First-principles data

Q: What does r2SCAN+rVV10 give for La3YAs4 (Cmmm)?
A: The ε_2 at 0.5 eV excluding the intraband (Drude) term is 6.1, the ε_2 at 0.75 eV excluding the intraband (Drude) term is 9.8, the ε_2 at 1 eV excluding the intraband (Drude) term is 9.6, the ε_2 at 1.25 eV excluding the intraband (Drude) term is 9.0, the ε_2 at 1.5 eV excluding the intraband (Drude) term is 9.0 and the ε_2 at 2 eV excluding the intraband (Drude) term is 8.7.

Task: estimate the r2SCAN result for cubic La2AgGa (Fm-3m).
Answer: ε_2 at 3 eV excluding the intraband (Drude) term 9.0 and ε_2 at 5 eV excluding the intraband (Drude) term 6.2

Q: What does r2SCAN give for monoclinic Sc3Pt7Si4 (C2/m)?
A: The ε_2 at 0.5 eV excluding the intraband (Drude) term is 43, the ε_2 at 0.75 eV excluding the intraband (Drude) term is 42, the ε_2 at 1 eV excluding the intraband (Drude) term is 32, the ε_2 at 1.25 eV excluding the intraband (Drude) term is 26, the ε_2 at 1.5 eV excluding the intraband (Drude) term is 21 and the ε_2 at 2 eV excluding the intraband (Drude) term is 19.

Q: What does r2SCAN give for Mg5Ga (Amm2)?
A: The ε_2 at 0.5 eV excluding the intraband (Drude) term is 101, the ε_2 at 0.75 eV excluding the intraband (Drude) term is 115, the ε_2 at 1 eV excluding the intraband (Drude) term is 102, the ε_2 at 1.25 eV excluding the intraband (Drude) term is 57, the ε_2 at 1.5 eV excluding the intraband (Drude) term is 33 and the ε_2 at 2 eV excluding the intraband (Drude) term is 15.

Q: What does r2SCAN give for tetragonal Ti5In2Sb (I4/mmm)?
A: The ε_2 at 0.5 eV excluding the intraband (Drude) term is 58, the ε_2 at 0.75 eV excluding the intraband (Drude) term is 48, the ε_2 at 1 eV excluding the intraband (Drude) term is 42, the ε_2 at 1.25 eV excluding the intraband (Drude) term is 30, the ε_2 at 1.5 eV excluding the intraband (Drude) term is 25 and the ε_2 at 2 eV excluding the intraband (Drude) term is 22.

Q: What does r2SCAN give for orthorhombic MgIn6Sn5 (Cmmm)?
A: The ε_2 at 0.5 eV excluding the intraband (Drude) term is 201, the ε_2 at 0.75 eV excluding the intraband (Drude) term is 108, the ε_2 at 1 eV excluding the intraband (Drude) term is 67, the ε_2 at 1.25 eV excluding the intraband (Drude) term is 47, the ε_2 at 1.5 eV excluding the intraband (Drude) term is 38 and the ε_2 at 2 eV excluding the intraband (Drude) term is 19.

Task: estimate the r2SCAN result for tetragonal Zr4NiAg (P4/mcc).
Answer: ε_2 at 3 eV excluding the intraband (Drude) term 13 and ε_2 at 5 eV excluding the intraband (Drude) term 7.6

Q: What does r2SCAN give for monoclinic Rh2Al8Si (C2/m)?
A: The ε_2 at 0.5 eV excluding the intraband (Drude) term is 47, the ε_2 at 0.75 eV excluding the intraband (Drude) term is 30, the ε_2 at 1 eV excluding the intraband (Drude) term is 26, the ε_2 at 1.25 eV excluding the intraband (Drude) term is 25, the ε_2 at 1.5 eV excluding the intraband (Drude) term is 30 and the ε_2 at 2 eV excluding the intraband (Drude) term is 35.

Q: What does r2SCAN give for tetragonal LaAgGa2Al4 (P4/mmm)?
A: The ε_2 at 0.5 eV excluding the intraband (Drude) term is 78, the ε_2 at 0.75 eV excluding the intraband (Drude) term is 48, the ε_2 at 1 eV excluding the intraband (Drude) term is 34, the ε_2 at 1.25 eV excluding the intraband (Drude) term is 35, the ε_2 at 1.5 eV excluding the intraband (Drude) term is 26 and the ε_2 at 2 eV excluding the intraband (Drude) term is 20.

Q: What does r2SCAN give for tetragonal Y3NiRh2 (P4/mmm)?
A: The ε_2 at 0.5 eV excluding the intraband (Drude) term is 77, the ε_2 at 0.75 eV excluding the intraband (Drude) term is 47, the ε_2 at 1 eV excluding the intraband (Drude) term is 28, the ε_2 at 1.25 eV excluding the intraband (Drude) term is 18, the ε_2 at 1.5 eV excluding the intraband (Drude) term is 13 and the ε_2 at 2 eV excluding the intraband (Drude) term is 8.8.

Task: estimate the r2SCAN result for orthorhombic Ca3Ga3Ge2 (Cmcm).
Answer: ε_2 at 0.5 eV excluding the intraband (Drude) term 17, ε_2 at 0.75 eV excluding the intraband (Drude) term 23, ε_2 at 1 eV excluding the intraband (Drude) term 17, ε_2 at 1.25 eV excluding the intraband (Drude) term 17, ε_2 at 1.5 eV excluding the intraband (Drude) term 15 and ε_2 at 2 eV excluding the intraband (Drude) term 17

Task: estimate the r2SCAN result for monoclinic Sc2IrGe2 (C2/m).
Answer: ε_2 at 3 eV excluding the intraband (Drude) term 16 and ε_2 at 5 eV excluding the intraband (Drude) term 11

Task: estimate the r2SCAN result for hexagonal Ca2LaAl6 (P6/mmm).
Answer: ε_2 at 3 eV excluding the intraband (Drude) term 12 and ε_2 at 5 eV excluding the intraband (Drude) term 5.6

Task: estimate the r2SCAN+rVV10 result for orthorhombic BaAu2AsSe4 (I222).
Answer: ε_2 at 3 eV excluding the intraband (Drude) term 5.2 and ε_2 at 5 eV excluding the intraband (Drude) term 6.6

Task: estimate the r2SCAN result for tetragonal Sc5Ni2As (I4/mcm).
Answer: ε_2 at 3 eV excluding the intraband (Drude) term 14 and ε_2 at 5 eV excluding the intraband (Drude) term 7.7

Q: What does r2SCAN+rVV10 give for Sb2AsSe (Cm)?
A: The ε_2 at 3 eV excluding the intraband (Drude) term is 19 and the ε_2 at 5 eV excluding the intraband (Drude) term is 5.9.

Task: estimate the r2SCAN result for tetragonal SrPtZn6 (P4/mmm).
Answer: ε_2 at 0.5 eV excluding the intraband (Drude) term 86, ε_2 at 0.75 eV excluding the intraband (Drude) term 48, ε_2 at 1 eV excluding the intraband (Drude) term 44, ε_2 at 1.25 eV excluding the intraband (Drude) term 34, ε_2 at 1.5 eV excluding the intraband (Drude) term 27 and ε_2 at 2 eV excluding the intraband (Drude) term 13

Task: estimate the r2SCAN result for Sr2Rh3PtGe4 (P-4m2).
Answer: ε_2 at 0.5 eV excluding the intraband (Drude) term 90, ε_2 at 0.75 eV excluding the intraband (Drude) term 53, ε_2 at 1 eV excluding the intraband (Drude) term 41, ε_2 at 1.25 eV excluding the intraband (Drude) term 33, ε_2 at 1.5 eV excluding the intraband (Drude) term 20 and ε_2 at 2 eV excluding the intraband (Drude) term 8.7

Task: estimate the r2SCAN result for orthorhombic Pd5Zn2P (Pbam).
Answer: ε_2 at 0.5 eV excluding the intraband (Drude) term 50, ε_2 at 0.75 eV excluding the intraband (Drude) term 59, ε_2 at 1 eV excluding the intraband (Drude) term 41, ε_2 at 1.25 eV excluding the intraband (Drude) term 32, ε_2 at 1.5 eV excluding the intraband (Drude) term 27 and ε_2 at 2 eV excluding the intraband (Drude) term 20

Task: estimate the r2SCAN result for Pd4Pt3In (C2/m).
Answer: ε_2 at 3 eV excluding the intraband (Drude) term 11 and ε_2 at 5 eV excluding the intraband (Drude) term 5.2

Q: What does r2SCAN give for monoclinic La2CuAl2 (C2/m)?
A: The ε_2 at 3 eV excluding the intraband (Drude) term is 11 and the ε_2 at 5 eV excluding the intraband (Drude) term is 6.7.

Q: What does r2SCAN give for rhombohedral Ag6In (R-3)?
A: The ε_2 at 3 eV excluding the intraband (Drude) term is 5.6 and the ε_2 at 5 eV excluding the intraband (Drude) term is 3.5.

Task: estimate the r2SCAN result for triclinic Au5Al2Sn2 (P-1).
Answer: ε_2 at 0.5 eV excluding the intraband (Drude) term 96, ε_2 at 0.75 eV excluding the intraband (Drude) term 70, ε_2 at 1 eV excluding the intraband (Drude) term 53, ε_2 at 1.25 eV excluding the intraband (Drude) term 42, ε_2 at 1.5 eV excluding the intraband (Drude) term 34 and ε_2 at 2 eV excluding the intraband (Drude) term 20

Task: estimate the r2SCAN result for monoclinic Nb2Pd4Au3 (C2/m).
Answer: ε_2 at 3 eV excluding the intraband (Drude) term 26 and ε_2 at 5 eV excluding the intraband (Drude) term 7.4

Task: estimate the r2SCAN result for Sc3NiB7 (Cmcm).
Answer: ε_2 at 3 eV excluding the intraband (Drude) term 12 and ε_2 at 5 eV excluding the intraband (Drude) term 8.4

Q: What does r2SCAN give for orthorhombic Y2HfCo (Pnma)?
A: The ε_2 at 3 eV excluding the intraband (Drude) term is 16 and the ε_2 at 5 eV excluding the intraband (Drude) term is 5.8.

Q: What does r2SCAN give for Zr2Ag2GeSiAs2 (P-4m2)?
A: The ε_2 at 3 eV excluding the intraband (Drude) term is 17 and the ε_2 at 5 eV excluding the intraband (Drude) term is 12.

Task: estimate the r2SCAN result for trigonal Ba3Mg2Au4Ga2 (P-3m1).
Answer: ε_2 at 3 eV excluding the intraband (Drude) term 3.1 and ε_2 at 5 eV excluding the intraband (Drude) term 5.8

Q: What does r2SCAN give for cubic VIrAl2 (Fm-3m)?
A: The ε_2 at 0.5 eV excluding the intraband (Drude) term is 18, the ε_2 at 0.75 eV excluding the intraband (Drude) term is 9.6, the ε_2 at 1 eV excluding the intraband (Drude) term is 13, the ε_2 at 1.25 eV excluding the intraband (Drude) term is 12, the ε_2 at 1.5 eV excluding the intraband (Drude) term is 8.9 and the ε_2 at 2 eV excluding the intraband (Drude) term is 6.3.

Task: estimate the r2SCAN+rVV10 result for trigonal ordered Ba0.5Ca0.5AgBi (P-3m1).
Answer: ε_2 at 3 eV excluding the intraband (Drude) term 15 and ε_2 at 5 eV excluding the intraband (Drude) term 6.4

Task: estimate the r2SCAN result for hexagonal Nb4InC2Se (P-6m2).
Answer: ε_2 at 0.5 eV excluding the intraband (Drude) term 50, ε_2 at 0.75 eV excluding the intraband (Drude) term 60, ε_2 at 1 eV excluding the intraband (Drude) term 37, ε_2 at 1.25 eV excluding the intraband (Drude) term 28, ε_2 at 1.5 eV excluding the intraband (Drude) term 22 and ε_2 at 2 eV excluding the intraband (Drude) term 16

Q: What does r2SCAN give for pentlandite-type Co8FeS8?
A: The ε_2 at 3 eV excluding the intraband (Drude) term is 12 and the ε_2 at 5 eV excluding the intraband (Drude) term is 1.9.